According to r2SCAN+D3, NaCl-type LaTe has a compression modulus of 61 GPa. In experiments on it, the bulk modulus is 60.6 GPa.